Simulation summary

DFT (PBEsol) predicts that CdNi5P (P4/mmm) has a D(E) averaged from about 0.2 eV below to about 0.2 eV above E_F of 0.837 states/eV per atom, a Voigt–Reuss–Hill shear modulus of 70.58 GPa, a Hill-averaged Young's modulus of 188.3 GPa, an elastic constant C11 of 259.6 GPa, an elastic constant C12 of 173.8 GPa and an elastic constant C13 of 141.3 GPa. DFT (PBEsol) gives Sr2Au3Ag4 (Fmmm) (+0.75% uniaxial strain along [001]) a D(E) averaged from about 0.2 eV below to about 0.2 eV above E_F of 0.331 states/eV per atom, a strain energy E_s of 0.429 meV/atom and a uniaxial tensile stress (negative in compression) of 0.739 GPa.